Compound & Space group & System & Method & Average volume per atom [A^3/atom] \\
\hline
trigonal CuNiIn3 & P3m1 & - & PBEsol & 17.9 \\
tetragonal SrCo2CuO4 & P4/mmm & - & SevenNet-l3i5 (machine-learned potential) & 13.9 \\
Nb2W3Mo4 & P-3m1 & -0.5% biaxial strain in the (0001) plane & HISS & 15.8 \\
tetragonal Li2GaBO4 & I-4 & - & MACE-MPA-0 (machine-learned potential) & 9.3 \\
monoclinic Cd6SeS3Te2 & C2 & - & r²SCAN+D4 & 28.6 \\
SrZnSi & I41md & - & PET-MAD-S 1.6 (machine-learned potential) & 23.5 \\
orthorhombic ZrPtNiZn & Imm2 & - & r²SCAN & 15.3 \\
tetragonal BeLi2Br4 & I-42m & - & M06-SX & 25.6 \\